First-principles data

r²SCAN predicts that LuKCs2F6 (No. 87) has a calculated energy gap of 6.36 eV.

r2SCAN+rVV10 predicts that Bi2RhLa (No. 15) has a worst-axis ρ_0λ of 31.5 ×10⁻¹⁶ Ω m².

r2SCAN+rVV10 predicts that MgNa3K3Br8 (No. 166) has a magnitude of the Na quadrupole coupling constant of 0.712 MHz, a highest ν_NQR(Na) of 0.362 MHz, a V_zz(Mg) of 0.117 ×10²¹ V/m², an asymmetry parameter of the electric field gradient at Mg of 0.00, a magnitude of the Mg quadrupole coupling constant of 0.564 MHz and a highest ν_NQR(Mg) of 0.169 MHz.

r2SCAN+rVV10 predicts that Zn(HSeO3)2·4H2O (No. 15) has an energy spacing of the two uppermost valence bands of 0.00 eV.

r²SCAN gives Cu3Pd4As (No. 139) (remark: elastically unstable) a density ρ of 10.5 g cm⁻³.

r²SCAN gives CoMoY2Si2C (No. 8) a magnitude of the Co quadrupole coupling constant of 23.2 MHz, a highest ν_NQR(Co) of 4.55 MHz, a V_zz(C) of -3.05 ×10²¹ V/m² and an asymmetry parameter of the electric field gradient at C of 0.35.

r²SCAN gives Th4CmO10 (No. 139) a formation energy of -3.95 eV/atom.

r²SCAN gives TaAmF7 (No. 11) a hole effective mass along b of 30 m0.

r2SCAN+rVV10 shifted to the HSE06 gap predicts that Ba3BPS7 (No. 62) has a n(0) of 2.17, an electronic dielectric constant of 4.73, an optical constant n at 589 nm of 2.26, a Δn(λ → ∞) of 0.094, a 589 nm birefringence of 0.109 and a reciprocal dispersive power of 20.

r2SCAN+U predicts that CaLaNiFeO6 (Pc) has a calculated energy gap of 0.00 eV.

r²SCAN gives NpMg2Na3O6 (No. 12) a formation energy relative to the convex hull of 42 meV atom⁻¹, a cohesive energy (E_coh) of 4.98 eV/atom, a density ρ of 5.29 g cm⁻³ and a formation energy per atom including spin-orbit coupling of -2.658 eV/atom.

r²SCAN gives Au2Ta3 (No. 139) a worst-axis ρ_0λ of 21.2 ×10⁻¹⁶ Ω m².

r²SCAN gives Nb10C7 (C2/m) a cell volume per atom of 13.0 Å3/atom.

r2SCAN+rVV10 gives RbInTe (Cmcm) an In 5s projected DOS at the Fermi level (states/eV per In atom) of 0.021, an In 5p projected DOS at the Fermi level (states/eV per In atom) of 0.028, a Te 5s projected DOS at the Fermi level (states/eV per Te atom) of 0.00 and a Te 5p projected DOS at the Fermi level (states/eV per Te atom) of 0.021.

r2SCAN+rVV10 predicts that LiCuIn2Te4 (I-4) has an energy spacing of the two uppermost valence bands of 0.00 eV.

r²SCAN gives In3RuY6 (No. 11) a mean Bader effective charge Q_B of Y of 1.30 e, a mean Bader effective charge Q_B of Ru of -2.78 e and a mean Bader effective charge Q_B of In of -1.67 e.